[rSCAN] Pb2CGe in P-4m2: electronic DOS in a window of about ±0.4 eV centered on the Fermi energy = 0.324 states/eV per atom
[vdW-DF2] MoVS3Se in P3m1, No. 156, Sb dopant on a Se site, site fraction 1/4: electronic DOS in a window of about ±0.4 eV centered on the Fermi energy = 0.471 states/eV per atom, spin polarisation near the Fermi level = -22.47 %, maximum atom-resolved spin moment = 0.741 Bohr magnetons
[PW91] TaNbSi2C4 in P3m1, No. 156: electronic DOS in a window of about ±0.4 eV centered on the Fermi energy = 0.372 states/eV per atom
[DFT-PBE] MoAl5 in R-3c, No. 167, neutral Mo-on-Al antisite (next to 10 Al and 2 Mo), 48-atom supercell: electronic DOS in a window of about ±0.4 eV centered on the Fermi energy = 0.305 states/eV per atom
[DFT-PBEsol] ordered InTe0.5Se0.5 in P4/mmm, No. 123, neutral Se-on-In antisite (next to 4 Se and 2 Te), 32-atom supercell: electronic DOS in a window of about ±0.4 eV centered on the Fermi energy = 0.383 states/eV per atom
[MS2] Ti5NiBPb2 in Amm2: electronic DOS in a window of about ±0.4 eV centered on the Fermi energy = 0.870 states/eV per atom, spin polarisation near the Fermi level = -9.31 %, maximum atom-resolved spin moment = 0.518 Bohr magnetons
[r²SCAN+rVV10] NbWSe4 in P-6m2, No. 187, P dopant on a Se site (next to 3 W), 25% P doping (remark: doubtful): electronic DOS in a window of about ±0.4 eV centered on the Fermi energy = 0.622 states/eV per atom
[rSCAN] W2ReO9 in Cmmm, No. 65, neutral O vacancy (site 3 of 4), 24-atom supercell (remark: doubtful): electronic DOS in a window of about ±0.4 eV centered on the Fermi energy = 0.295 states/eV per atom
[DFT-PBEsol] NbWO4 in P-6m2, No. 187, Sb dopant on a W site, +1.5% biaxial strain in the (0001) plane, 1/4 doping (remark: doubtful): electronic DOS in a window of about ±0.4 eV centered on the Fermi energy = 0.431 states/eV per atom
[DFT (LDA)] Hf2Ge in I4/mcm, under -2% of biaxial strain in the (001) plane: electronic DOS in a window of about ±0.4 eV centered on the Fermi energy = 0.497 states/eV per atom
[DFT (r2SCAN)] Ta2BP in R-3m, No. 166, neutral C in an interstitial position, 28-atom supercell: electronic DOS in a window of about ±0.4 eV centered on the Fermi energy = 0.331 states/eV per atom
[DFT-PBEsol] RuPtAl2 in Fm-3m, No. 225, Au dopant on a Pt site, site fraction 1/8: electronic DOS in a window of about ±0.4 eV centered on the Fermi energy = 0.379 states/eV per atom
[DFT (r2SCAN)] alpha-Ti, neutral Ti vacancy, 36-atom supercell: electronic DOS in a window of about ±0.4 eV centered on the Fermi energy = 1.131 states/eV per atom
[DFT-PBEsol] Zr3C2 in R-3c, neutral C vacancy, 30-atom cell: electronic DOS in a window of about ±0.4 eV centered on the Fermi energy = 0.653 states/eV per atom
[DFT-PBE] Ti3B2Si in P6_3/mmc, No. 194: electronic DOS in a window of about ±0.4 eV centered on the Fermi energy = 0.584 states/eV per atom
[PBE+D3(BJ)] NbWS3Se in P3m1, No. 156, neutral Se-on-S antisite (site 1 of 3), 24-atom supercell (remark: doubtful): electronic DOS in a window of about ±0.4 eV centered on the Fermi energy = 0.393 states/eV per atom